DFT results

crystal  symmetry  method  result
Cs$_2$NpW$_3$O$_{12}$  R$\bar{3}$m, No. 166  r2SCAN  volume 16.5 Å³ per atom
YIrPtSi$_2$  P4/nmm, No. 129  r2SCAN  shear modulus 82.0 GPa; Young's modulus 214 GPa; Poisson ratio 0.31; density 10.5 g/cm³; hydrostatic bulk modulus 184 GPa; universal anisotropy index 0.06
Sm$_3$CBr$_5$  P$\bar{1}$, No. 2  r²SCAN+rVV10  hole mass (at 12° from b) 0.40 m_e; hole mass (at 21° from the normal to the ab plane) 2.4 m_e; hole mass (at 6° from the normal to the bc plane) 6.8 m_e
CsMnRhCl$_6$  P312, No. 149  r²SCAN+U+rVV10 shifted to the HSE06 gap  onset of direct absorption at 1 per μm 3.32 eV; computed onset above band gap 0.08 eV; onset of direct absorption at 10 per μm 3.60 eV; direct absorption at 589 nm 0.00 per μm; efficiency of an ideal solar cell 0.5 μm thick by direct absorption 2.1 %
Ni$_2$HfGe  P6$_3$/mmc, No. 194  HSE06  computed band gap 0.00 eV
ordered Ta$_{0.5}$Nb$_{0.5}$  P2$_1$/m, No. 11  r2SCAN  states at the Fermi level 1.30 per eV per atom
Y$_6$Cu$_2$Al  Immm, No. 71  r2SCAN  mean Bader basin volume (Y) 22.4 Å³; mean Bader basin volume (Cu) 28.9 Å³; mean Bader basin volume (Al) 42.5 Å³
Zr$_6$FeP$_2$  P$\bar{6}$2m, No. 189  r2SCAN  nearest neighbours (Zr–Fe) 2.58 Å; nearest neighbours (Zr–P) 2.80 Å